First-principles data

- a-Si3N4 surface bearing 4.3 NH2 groups and 4.3 NH groups per nm², full inhibitor layer of 1-octanethiol (bound by OctSH + NH2* → C8H17S* + NH3), 1.16 nm² supercell, coverage of 3.4 molecules/nm²: r2SCAN+rVV10 (remark: one patch of a glass that a learned potential made; the slab has a lower form; this layer may not form) average S-Si bond length to the surface 2.15 Å, mean q_B of the largest adsorbed fragment of each molecule -0.71 e, inhibitor-induced change in the dipole moment of the cell, relative to the uninhibited surface, positive if its positive end points away from the surface -0.41 e Å
- a-SiO2 with a surface OH coverage of 4.1 per nm², inhibitor layer of butanethiol (bound by BuSH + OH* → C4H9S* + H2O), 1.45 nm² supercell, coverage of 0.7 molecules/nm²: r2SCAN+rVV10 (remark: one patch of a glass that a learned potential made; the slab has a lower form; this layer may not form) average S-Si bond length to the surface 2.10 Å, mean q_B of the largest adsorbed fragment of each molecule -0.68 e, inhibitor-induced change in the dipole moment of the cell, relative to the uninhibited surface, positive if its positive end points away from the surface -0.14 e Å
- 2×1 reconstruction of Si(100) with one NH2 and one H coadsorbed on each dimer and NH2 at the same end of every dimer in a row, full inhibitor layer of butanethiol (bound by BuSH + NH2* → C4H9S* + NH3), 1.18 nm² supercell, coverage of 3.4 molecules/nm²: r2SCAN+rVV10 (remark: this layer may not form) average S-Si bond length to the surface 2.14 Å, mean q_B of the largest adsorbed fragment of each molecule -0.67 e, inhibitor-induced change in the dipole moment of the cell, relative to the uninhibited surface, positive if its positive end points away from the surface -0.28 e Å